Simulation summary

Within HSE06, with r²SCAN's spin-orbit correction, monoclinic Cd2Sn3O8 (space group C2/m) (wavelength: 332, thickness: 2000, diameter: 80, bias: 5, gap: HSE06, bands: semilocal) is found to have a calculated band gap energy E_g of the photodiode material of 2.91 eV.
Within HSE06, with r²SCAN's spin-orbit correction, pyrochlore yttrium digermanate (space group Fd-3m) is found to have a calculated band gap energy E_g of the photodiode material of 5.19 eV.
Within HSE06, with r²SCAN's spin-orbit correction, Tl2MgSnTe4 (space group I-42m) (wavelength: 530, thickness: 500, diameter: 5, bias: 0, gap: HSE06, bands: semilocal) is found to have a calculated band gap energy E_g of the photodiode material of 0.82 eV.
orthorhombic Tl2SnO3 (space group Pnma) was studied in HSE06, with r²SCAN's spin-orbit correction, where its calculated band gap energy E_g of the photodiode material equals 1.68 eV.
Within HSE06, with r²SCAN's spin-orbit correction, Bi2SeS2 (space group Pnma) (wavelength: 940, thickness: 800, diameter: 10, bias: 2.8, gap: HSE06, bands: hse06) is found to have a calculated band gap energy E_g of the photodiode material of 1.19 eV.
Within HSE06, with r²SCAN's spin-orbit correction, tetragonal Ag2BeSnTe4 (space group I-4) is found to have a calculated band gap energy E_g of the photodiode material of 0.93 eV.
orthorhombic GeAsSe (space group Pnna) was studied in HSE06, with r²SCAN's spin-orbit correction, where its calculated band gap energy E_g of the photodiode material equals 1.94 eV.
wurtzite-derived Mg2PN3 was studied in HSE06, without spin-orbit coupling, where its calculated band gap energy E_g of the photodiode material equals 5.09 eV.
triclinic BiZrO4 (space group P-1) was studied in HSE06, with r²SCAN's spin-orbit correction, where its calculated band gap energy E_g of the photodiode material equals 2.51 eV.
Within HSE06, without spin-orbit coupling, Dy3GaS6 (space group Cmc21) (remark: 4f levels left out) is found to have a calculated band gap energy E_g of the photodiode material of 3.03 eV.
orthorhombic distrontium cerium oxide (space group Pbam) was studied in HSE06, with r²SCAN's spin-orbit correction, where its calculated band gap energy E_g of the photodiode material equals 4.08 eV.
Within HSE06, with r²SCAN's spin-orbit correction, monoclinic Ag5BiO4 (space group P2_1/c) (wavelength: 248, thickness: 2000, diameter: 50, bias: 3, gap: HSE06, bands: semilocal) is found to have a calculated band gap energy E_g of the photodiode material of 2.49 eV.
Within HSE06, with r²SCAN's spin-orbit correction, monoclinic Hg3ZrS2Cl6 (space group P2_1/c) is found to have a calculated band gap energy E_g of the photodiode material of 3.90 eV.
Within HSE06, with r²SCAN's spin-orbit correction, orthorhombic disilver chromate is found to have a calculated band gap energy E_g of the photodiode material of 2.90 eV.
defect chalcopyrite HgIn2Te4 (wavelength: 670, thickness: 2500, diameter: 30, bias: 5, gap: HSE06, bands: semilocal, electron mobility: 350, hole mobility: 50, permittivity: 12.3, shift: 0.4) was studied in HSE06, with r²SCAN's spin-orbit correction and a shift set by hand (remark: with an input set by hand), where its calculated band gap energy E_g of the photodiode material equals 1.44 eV.
cubic RhAsS (space group P2_13) was studied in HSE06, with r²SCAN's spin-orbit correction, where its calculated band gap energy E_g of the photodiode material equals 1.91 eV.